PBEsol (partly with r²SCAN force constants) + T-matrix and Boltzmann transport gives B on P's site in zinc-blende AlP (space group F-43m) (neutral, 2 unpaired electrons, 1e20 defects/cm³) (remark: the same calculation in r2SCAN missed its lab check; leaves out scattering by the defect's spin or reorientation; rough, as its electronic state depends on the k-points) a lattice thermal conductivity (LTC) at T = 200 K of 47.9 W/m·K, a lattice thermal conductivity (LTC) at T = 400 K of 27.7 W/m·K and a lattice thermal conductivity (LTC) at T = 600 K of 19.9 W/m·K. r²SCAN + T-matrix and Boltzmann transport gives Zn-site Co in wurtzite ZnO (charge state 0, 3 unpaired spins, defect concentration 1e20 cm⁻³, isotropic average) (remark: this method missed its lab check; leaves out scattering by the defect's spin or reorientation; the change in the bonds probably reaches beyond the atoms calculated) a lattice thermal conductivity (LTC) at T = 200 K of 81.7 W/m·K, a lattice thermal conductivity (LTC) at T = 400 K of 32.9 W/m·K and a lattice thermal conductivity (LTC) at T = 600 K of 19.6 W/m·K. r²SCAN + T-matrix and Boltzmann transport predicts that Si-site Cd in 4H-SiC (polytype 4H, Si h-site, defect charge +1, spin 2S = 3, no carrier-phonon scattering, N_def = 1×10²⁰ cm⁻³, orientational average) (remark: this method missed its lab check on dopants that give free carriers; the defect's scattering is probably a little low; leaves out scattering by the defect's spin or reorientation) has a lattice thermal conductivity (LTC) at T = 200 K of 228 W/m·K, a lattice thermal conductivity (LTC) at T = 400 K of 121 W/m·K and a lattice thermal conductivity (LTC) at T = 600 K of 86.8 W/m·K. PBEsol (partly with r²SCAN force constants) + T-matrix and Boltzmann transport predicts that In-site Ag in rhombohedral ZnInGaO4 (space group R3m, no. 160) (ordered structural model, uncharged defects at 1 × 10²⁶ m⁻³, 2 unpaired electrons per defect, orientation-averaged) (remark: the same calculation in r2SCAN missed its lab check; leaves out scattering by the defect's spin or reorientation; the change in the bonds probably reaches beyond the atoms calculated; the real, disordered material conducts heat much less well) has a lattice thermal conductivity (LTC) at T = 200 K of 36.9 W/m·K, a lattice thermal conductivity (LTC) at T = 400 K of 15.3 W/m·K and a lattice thermal conductivity (LTC) at T = 600 K of 9.73 W/m·K.